Calculated properties

Q: What does RPBE give for an ordered alloy with Y on 1 of 16 W sites in W in Im-3m (neutral W15Y cell of symmetry Pm-3m)?
A: The mean lattice constant a (of the host's cell) is 3.224 Å.

Q: What does RPBE give for an ordered alloy with As on 1 of 16 Cu sites in Cu in Fm-3m (neutral Cu15As cell of symmetry Im-3m)?
A: The mean lattice constant a (of the host's cell) is 3.703 Å.

Task: estimate the DFT-PBEsol result for an ordered alloy formed by replacing 1 out of every 16 Ru atoms with Al in Ru (elemental ruthenium) in P6_3/mmc, #194 (cell formula Ru15Al, SG P-6m2, charge 0).
Answer: mean lattice constant a (of the host's cell) 2.693 Å and mean lattice constant c (of the host's cell) 4.258 Å